Computed values

At the r2SCAN+rVV10 level, the (210) surface of In4SbTe3 in Pm-3m shows a surface energy of 0.5 J/m².

At the r2SCAN level, the (100) surface of La2Cu2Al in C2/c shows a surface energy of 0.9 J/m².

According to r2SCAN, the (112) surface of Mn2CoSn in Imm2 has a surface energy of 1.0 J/m².

According to r2SCAN, the (110) BeGeN2 surface in Pna21 has a surface energy of 2.1 J/m².

According to r2SCAN+rVV10, the (100) Cd2SiS4 surface in I-4 has a surface energy of 0.9 J/m².

At the r2SCAN level, the (310) Bi4Au3Lu3 surface in I-43d (remark: perhaps lowered by a distortion) shows a surface energy of 0.7 J/m².

According to r2SCAN, the (11-20) surface of Mg2Pd3Sb in P-3m1 has a surface energy of 0.9 J/m².

According to r2SCAN, the (011) MoInO3 surface in P-1 has a surface energy of 0.2 J/m².

According to r2SCAN, the (10-12) Ti3GeN2 surface in P63/mmc has a surface energy of 1.8 J/m².

At the r2SCAN level, the (131) Ta2Zr4C5 surface in C2/m shows a surface energy of 1.9 J/m².

At the r2SCAN level, the (31-1) Zr2Hf2C3 surface in C2/m shows a surface energy of 1.9 J/m².

At the r2SCAN+rVV10 level, the (111) KSbS2 surface in C2/c shows a surface energy of 0.3 J/m².

According to r2SCAN, the (10-10) Al3CuCo surface in P3m1 (spin-unpolarized) has a surface energy of 1.7 J/m².

At the r2SCAN level, the (21-30) ZnCa3O4 surface in P63mc shows a surface energy of 0.5 J/m².

At the r2SCAN level, the (011) CuRhB surface in Fdd2 shows a surface energy of 1.9 J/m².

At the r2SCAN level, the (312) PdRhNb6 surface in Pm-3 shows a surface energy of 2.6 J/m².